monoclinic HfSSe in Cm, monoclinic, sheet, 1 ML / r²SCAN+D3(BJ) / mean distance to the closest neighbouring atom 2.576 Å / separation of the outermost nuclei along the surface normal 3.214 Å / lattice parameter a 3.691 Å / b 19.14 Å
anti-Ruddlesden-Popper Ca4Sb2O in I4/mmm, neutral Li interstitial, 35-atom cell, from the pure elements / r2SCAN / E_f 0.82 eV
cubic Li3Ag in Fm-3m, cubic, neutral silver vacancy, supercell of 32 atoms, under silver-rich conditions / PBEsol / E_f 0.82 eV
Ga2AsCl in Pmn21, (100) surface, 8.0 Å film / PBEsol / surface energy σ 0.21 J m-2
monoclinic SnGeSi in Cm, monoclinic / PBE / d_min (non-H atoms only) 2.433 Å
rhombohedral ordered ZnS0.5Se0.5 in R3m, rhombohedral, neutral selenium vacancy, 28-atom supercell / PBE0@PBE / calculated largest energy gap near the Fermi level 3.737 eV / calculated occupied-unoccupied gap 3.737 eV
SiGe in Pm / PBE / mean nearest-neighbour (NN) distance of germanium for a coordination number of 4 2.443 Å
triclinic HfGeSi4N8 in P1, triclinic / GFN1-xTB (tight binding) (remark: doubtful) / electron effective mass m* 5.12 mₑ
cubic SnPb3S4 in Pm-3m, cubic / LDA (remark: doubtful: the cell and its end members may not have kept one structure) / energy of mixing ΔE_mix (reference states: PbS and SnS, both in space group Fm-3m) 5.620 meV per atom
trigonal SbPbAsO6 in P312, trigonal, (11-20) surface, slab thickness = 5.2 Å / r2SCAN / surface energy σ 0.73 J m-2
Cs2Tl2BrCl5 in I4mm / PBEsol+D3(BJ) / V/N 33.3 A^3/atom
Sc2InN3 in P-3m1, (10-10) surface, 8.4 Å film / SCAN / ionization energy 3.76 eV